Computed values

Crystal  System  Theory  Remark  Ruthenium–oxygen bond length [Å]  Lower end of the Ru–Ru bond-length range [Å]  Longest Ru–Ru bond length [Å]  Length of the Ru-C bond to the adsorbed species [Å]
Ru(0001), with a quarter layer of O in hcp hollows (2×2)  surface Ru atom (bonded to O and 9 Ru, and to C of the adsorbate; 1.0 Å below the adsorbate-free surface's top heavy atom; one of 2 alike) beside reacted ZnEt2 (split into C2H5Zn (on Ru) and C2H5 (on Ru)), coverage 0.57 per nm²  r2SCAN+rVV10  other products may be lower  2.05  2.55  2.87  2.18